η-MgZn2 (P63/mmc): calculated and measured properties

Lattice constant a: lab: 5.2 Å (hexagonal, disc precipitate in Mg alloy); 5.21 Å (MgZn2 type (C14)) | calculated: r2SCAN 5.148 Å; PBEsol 5.13 Å; PBE 5.238 Å